Compound & Symmetry & Case & Theory & Remark & Result \\
\hline
SrSeO3 & Pnma & - & DD-r2SCANH with spin-orbit coupling & - & calculated band gap Eg 6.8 eV \\
FeCo7 & Fm-3m & dilute Hg solute & r²SCAN & - & enthalpy of solution of Hg 1.89 eV; Hg dissolution enthalpy under solute-saturated conditions 1.89 eV; relaxation volume of the Hg solute 8.6 Å³ \\
FeRh36Sn23 & R3 & - & r²SCAN & - & atomic volume 18 Å^3/atom \\
Pt2Ge5 & C2/c & interstitial Cl & r²SCAN & with the framework broken & binding energy Eb of one inserted Cl atom -0.82 eV \\